Computed values

rev-vdW-DF2//r²SCAN+rVV10 gives the reaction Cl* + H* → HCl(g) (recombinative desorption) at neighbouring atoms of two dimers in one row (Si-Cl and Si-H) on Si(001)-2×1, otherwise covered with H, at −1.5% in-plane strain (2.29 nm² surface cell) (remark: not checked against measurements) a reaction energy including product desorption of 3.12 eV.

r²SCAN+rVV10//rev-vdW-DF2 predicts that decomposition of surface-bound CHOH to HCO* and H* on Ru/Si-terminated CsCl-type RuSi (110) (remark: not checked against measurements) has a reaction energy with each species adsorbed separately of -0.16 eV.

rev-vdW-DF2 gives the reaction SiClCH3* → CH3* + SiCl* on Ir(111) (remark: not checked against measurements) a reaction energy with each species adsorbed separately of 0.00 eV.

rev-vdW-DF2 gives the reaction CH3C(CH)O* + O* → CH3C(C)O* + OH* on Rh(111) (remark: not checked against measurements) a reaction energy with each species adsorbed separately of 0.28 eV.

optB88-vdW//r²SCAN+rVV10 gives the reaction [C4H11O3Si]* + Ru(tmm)(CO)3 → [C4H11O3Si]Ru(tmm)(CO)2* + CO (Ru(tmm)(CO)3 = tricarbonyl(trimethylenemethane)ruthenium) at a full inhibitor layer of butyltrihydroxysilane (bound by Si(nBu)(OH)3 → SiC4H11O3* + H*; 2.8 per nm²), less one molecule per cell, on methylated amorphous SiO₂ with 2.8 Si-CH₃/nm² and 1.4 OH/nm² (model of SiOCH) (1.45 nm² supercell) (remark: not checked against measurements; one patch of a glass that a learned potential made; the slab may have a lower form) a reaction energy from the separated reactants to the adsorbed products of 0.52 eV and a reaction energy from the separated reactants to the separated products of 0.71 eV.

r²SCAN+rVV10//rev-vdW-DF2 gives the splitting of surface-bound MoH into adsorbed molybdenum and hydrogen atoms on Mo(321) (remark: this method puts whole depositions too far uphill) a reaction energy with each species adsorbed separately of -0.07 eV.

r²SCAN+rVV10//rev-vdW-DF2 predicts that dissociation of adsorbed Ru(CH₂) into Ru* and CH₂* on Ru(0001) (remark: this method puts whole depositions too far uphill) has a reaction energy with each species adsorbed separately of -0.21 eV.

rev-vdW-DF2 predicts that SiH₂F* → SiHF* + H* on the Si-terminated C54-TiSi₂(111) surface (remark: not checked against measurements) has a reaction energy with each species adsorbed separately of -0.30 eV.

ωB97M-V//r²SCAN+rVV10 predicts that the reaction [CH3O3S]* + MoO2Cl2 → Cl* + [CH3O3S]MoO2Cl at a full inhibitor layer of methanesulfonic acid (bound by MeSO3H + OH* → CH3SO3* + H2O; 3.6 per nm²) on amorphous Al₂O₃ surface with an OH density of 7.2 nm⁻² (1.11 nm² supercell) (remark: not checked against measurements; one patch of a glass that a learned potential made; the slab has a lower form) has a reaction energy from the separated reactants to the separated products of 0.95 eV.

RPBE//rev-vdW-DF2 predicts that the reaction Ni(CH2CHCH)* → Ni* + CH2CHCH* on Al/Ni-terminated NiAl(110) precovered with 6.4 Al(CH3) per nm² (0.94 nm² cell) (remark: this method puts whole depositions too far uphill; the layer rearranges into a higher form than its reference, and a lower one may exist; an adsorbed state may be short-lived) has a reaction energy with each species adsorbed separately of 0.01 eV.

RPBE//rev-vdW-DF2 predicts that the reaction SiFI2* → SiI2* + F* on Si-terminated IrSi(011) (axes b < a < c) (remark: not checked against measurements) has a reaction energy with each species adsorbed separately of -0.60 eV.

r²SCAN+rVV10//rev-vdW-DF2 gives the elementary step Al(C₂H₅)Cl₂* + * → Al(C₂H₅)Cl* + Cl* on θ-CuAl₂(001) with Al termination (remark: this method puts whole depositions too far uphill) a reaction energy with each species adsorbed separately of 0.22 eV.

r²SCAN+rVV10//rev-vdW-DF2 predicts that the loss of one Cl atom from adsorbed WCl₆ to the W(110) surface, leaving WCl₅* and Cl* (remark: this method puts whole depositions too far uphill) has a reaction energy with each species adsorbed separately of -4.12 eV.

rev-vdW-DF2 gives the reaction CH₃C(N)NCHO* + O* → CH₃C(N)NCO* + OH* on the Cu(111) surface (remark: not checked against measurements) a reaction energy with each species adsorbed separately of -0.04 eV.

r²SCAN+rVV10//rev-vdW-DF2 gives the reaction Ti(CH3)Cl* → Ti(CH3)* + Cl* on Al-terminated γ-TiAl(110) (remark: this method puts whole depositions too far uphill; the energy of spin polarization is rev-vdW-DF2's; the slab's lower magnetic state isn't used) a reaction energy with each species adsorbed separately of 1.05 eV.

optB88-vdW//rev-vdW-DF2 gives Al(N(CH₃)₂)Cp* → Al(N(CH₃)₂)* + Cp* on Al/Sc-terminated Al₃Sc(111) (* = adsorbed) (remark: this method puts whole depositions too far uphill) a reaction energy with each species adsorbed separately of -0.28 eV.

rev-vdW-DF2 predicts that *CH₃NC(CH₃)N → *CH₃NC(CH₂)N + *H on RuAl(100) (Al-terminated) (remark: not checked against measurements; the program warned about an electronic state) has a reaction energy with each species adsorbed separately of -0.10 eV.

optB88-vdW//rev-vdW-DF2 predicts that the surface reaction Al(N(CH₃)₂)3Br(ads) → Al(N(CH₃)₂)2Br(ads) + N(CH₃)₂(ads) on aluminum-terminated Al₃Ta(110) (remark: this method puts whole depositions too far uphill) has a reaction energy with each species adsorbed separately of -0.97 eV.

RPBE//rev-vdW-DF2 predicts that C₂H₆_ads → 2 CH₃_ads on TiSi(210) (Si termination, b < c < a) (remark: not checked against measurements) has a reaction energy with each species adsorbed separately of 0.94 eV.

RPBE//rev-vdW-DF2 predicts that the reaction CH2C(O)CHC(CH2)O* → CH2CCHC(CH2)O* + O* on Ni/Si-terminated NiSi(010) (axes b < a < c) (remark: not checked against measurements) has a reaction energy with each species adsorbed separately of -0.63 eV.

r²SCAN+rVV10//rev-vdW-DF2 predicts that C₂H₅(a) → CH₃(a) + CH₂(a), RhAl(110), Al/Rh termination (remark: not checked against measurements) has a reaction energy with each species adsorbed separately of 0.39 eV.

r²SCAN+rVV10//rev-vdW-DF2 gives Co(CO)₃* dissociation to Co(CO)₂* and CO* on Si-precovered, Si-terminated CoSi₂(111) (16.1 added atoms/nm²) (surface cell area 1.12 nm²) (remark: this method puts whole depositions too far uphill) a reaction energy with each species adsorbed separately of -0.13 eV.

HSE06-D3(BJ)//r²SCAN+rVV10 predicts that the reaction O-H* + SiMe3Cl → O-SiMe3* + HCl (SiMe3Cl = chlorotrimethylsilane) on amorphous HfO2 with 6.7 OH per nm² (1.19 nm² cell) (remark: not checked against measurements; one patch of a glass that a learned potential made) has a reaction energy from the separated reactants to the separated products of -0.32 eV.

RPBE//rev-vdW-DF2 predicts that MoO₂(NH)Cl₂_ads + H_ads → MoO₂(NH)Cl_ads + HCl_ads on Mo₂N(001) (β phase, Mo/N-terminated) (remark: this method puts whole depositions too far uphill; the program warned about an electronic state) has a reaction energy with each species adsorbed separately of 0.88 eV.